{"compound": "monoclinic Mg2 Ru1 Si2", "space_group": "C2/m, no. 12", "method": "linear response in r2SCAN", "EPC constant λ": 0.37}